{"formula": "AmIF", "sg": "P4/nmm", "xc": "r2SCAN+rVV10", "volume per atom [Å^3/atom]": 25.4}
{"formula": "Ba-Au-Zn-Ga compound BaAuZn2Ga", "sg": "I4mm", "xc": "r2SCAN meta-GGA", "minimum Zn–Ga interatomic distance [angstrom]": 2.59, "minimum Au–Zn interatomic distance [angstrom]": 2.68, "minimum Ba–Zn interatomic distance [angstrom]": 3.46}
{"formula": "Ca3(BH4)3(BO3) (calcium borohydride borate)", "sg": "Cmc21", "xc": "r2SCAN meta-GGA", "B/G": 2.04, "longitudinal sound velocity v_L [km/s]": 6.83, "transverse sound velocity [km/s]": 3.72, "average speed of sound [km/s]": 4.15, "Debye characteristic temperature [K]": 582, "minimum lattice thermal conductivity [W/(m·K)]": 1.8}
{"formula": "yttrium zirconium copper silicide (YZrCu4Si4)", "sg": "P4/mmm", "xc": "r2SCAN meta-GGA", "N(E_F) [per eV per atom]": 0.22}
{"formula": "thallium praseodymium thulium selenide (Tl3PrTm2Se6)", "sg": "C2/m", "xc": "r2SCAN+rVV10 shifted to the HSE06 gap", "n(0)": 2.74, "high-frequency dielectric constant": 7.51, "refractive index at a wavelength of 589 nm": 3.00, "zero-frequency electronic birefringence Δn(0)": 0.083, "birefringence at 589 nm": 0.106, "direct absorption edge (α = 1 μm⁻¹) [eV]": 2.78}
{"formula": "La2Rh6SnB", "sg": "R-3m", "xc": "r2SCAN meta-GGA", "per-atom electron population of the occupied La(5d) states": 2.0, "centre of gravity of the occupied La 5d states with respect to the Fermi energy [eV]": -2.45, "per-atom electron population of the occupied La(4f) states": 0.2, "centre of gravity of the occupied La 4f states with respect to the Fermi energy [eV]": -1.61, "per-atom electron population of the occupied Rh(4d) states": 8.3, "centre of gravity of the occupied Rh 4d states with respect to the Fermi energy [eV]": -2.21}
{"formula": "B2 Ge1 Ru5 Ti2", "sg": "P4/mbm", "xc": "r2SCAN meta-GGA", "per-atom electron population of the occupied Ge(4p) states": 2.8, "centre of gravity of the occupied Ge 4p states with respect to the Fermi energy [eV]": -4.22, "per-atom electron population of the occupied B(2p) states": 2.4, "centre of gravity of the occupied B 2p states with respect to the Fermi energy [eV]": -4.31}
{"formula": "niobium technetium phosphide (NbTcP)", "sg": "Pnma", "xc": "r2SCAN meta-GGA", "unscreened intraband plasma energy [eV]": 3.22, "lowest principal unscreened plasma frequency [eV]": 2.81, "first (lowest) plasmon energy [eV]": 22.63, "solar absorptivity of the opaque material [%]": 41, "visible light transmittance of a 10 nm film [%]": 16, "energy width ΔE of the hyperbolic window [eV]": 0.00}
{"formula": "Ba-Pt-Zn compound Ba4Pt2Zn", "sg": "Cm", "xc": "r2SCAN meta-GGA", "average Bader charge of Ba [e]": 1.05, "average Bader charge of Pt [e]": -1.64, "average Bader charge of Zn [e]": -0.94}
{"formula": "Cs-K-In-Bi compound Cs2KInBi2", "sg": "Ibam", "xc": "r2SCAN+rVV10 shifted to the HSE06 gap", "n (E ∥ a, λ = 589 nm)": 3.33, "b-axis refractive index at 589 nm": 3.18, "RI at 589 nm (along c)": 3.81}
{"formula": "C16H10N4O8Zn2", "sg": "P21/c", "xc": "r2SCAN+rVV10", "minimum N–H interatomic distance [angstrom]": 1.02, "minimum C–H interatomic distance [angstrom]": 1.07, "minimum C–O interatomic distance [angstrom]": 1.24, "minimum C–N interatomic distance [angstrom]": 1.33, "shortest C–C distance [angstrom]": 1.37, "minimum Zn–N interatomic distance [angstrom]": 2.04}
{"formula": "NpSeI", "sg": "Pmmn", "xc": "r2SCAN+rVV10", "m*_h,a [m₀]": 0.56, "hole eff. mass (b direction) [m₀]": 6.3}